Computed values

Mg2NH [Fd-3m] by LC-ωPBE -> onset of strong absorption (10 per μm) 8.332 eV, reflectance at 589 nm 7.989 %, refractive index at 589 nm 1.788, extinction coefficient at 589 nm 0.000, refractive index at 193 nm 2.026, extinction coefficient at 193 nm 0.000
delafossite copper gallium oxide [R-3m], vanadium on the Ga site, 14.3% V by DFT (r2SCAN) -> onset of strong absorption (10 per μm) 3.042 eV, reflectance at 589 nm 19.46 %, refractive index at 589 nm 2.578, extinction coefficient at 589 nm 0.037, refractive index at 193 nm 1.887, extinction coefficient at 193 nm 0.793
Ga5BAs6 [Pm] by SCAN+rVV10 -> onset of strong absorption (10 per μm) 2.070 eV, reflectance at 589 nm 38.60 %, refractive index at 589 nm 4.215, extinction coefficient at 589 nm 0.514, refractive index at 193 nm 1.320, extinction coefficient at 193 nm 2.743
Mg2AgGaSe2S2 [Fmm2] by DFT-LDA -> onset of strong absorption (10 per μm) 2.709 eV, reflectance at 589 nm 23.59 %, refractive index at 589 nm 2.877, extinction coefficient at 589 nm 0.175, refractive index at 193 nm 2.371, extinction coefficient at 193 nm 1.929
orthorhombic Zn3Cd5SeTe7 [Pmm2] by DFT (PBEsol) -> onset of strong absorption (10 per μm) 2.151 eV, reflectance at 589 nm 31.57 %, refractive index at 589 nm 3.509
tetragonal La2Bi2O4IBr3 [I4mm] by HSE06+D3 -> onset of strong absorption (10 per μm) 4.638 eV, reflectance at 589 nm 14.76 %, refractive index at 589 nm 2.248, extinction coefficient at 589 nm 0.000, refractive index at 193 nm 2.620, extinction coefficient at 193 nm 1.480
monoclinic MgBeGe2P4 [C2] by TASK -> onset of strong absorption (10 per μm) 2.880 eV, reflectance at 589 nm 26.99 %, refractive index at 589 nm 3.162, extinction coefficient at 589 nm 0.009, refractive index at 193 nm 2.107, extinction coefficient at 193 nm 2.606
monoclinic RaNaAgSiS4 [C2] by MS-B86bl -> onset of strong absorption (10 per μm) 3.573 eV, reflectance at 589 nm 16.01 %, refractive index at 589 nm 2.334, extinction coefficient at 589 nm 0.000, refractive index at 193 nm 2.383, extinction coefficient at 193 nm 1.453